1. clean Si(100)-p(2×2) with buckled dimers, surface Si atom (bonded to 3 Si, and to N of the adsorbate; 0.2 Å below the adsorbate-free surface's top heavy atom) beside reacted SiH2(NEt2)2 (split into C4H12NSi (on Si) and C4H10N (on Si)), coverage 0.42 × 10¹⁴ cm⁻²: r²SCAN on r²SCAN+rVV10 geometries (remark: other products may be lower) Bader charge on Si in the ground state 0.95 e, Si Bader charge (core-hole state, incl. hole charge) -0.14 e
2. 4H-SiC in P63mc, O on C's site next to Ti on Si's site, 4H polytype, charge +2, on the C site with 4 Si at 1.88 to 1.90 Å and the Si site with 4 C at 1.88 to 1.89 Å: r²SCAN mean Bader charge on 2 Si atoms at 3.3 Å from the defect centre 2.74 e, mean Bader charge on 2 C atoms at 3.6 Å from the defect centre -2.73 e, mean Bader charge on 2 C atoms at 3.8 Å from the defect centre -2.73 e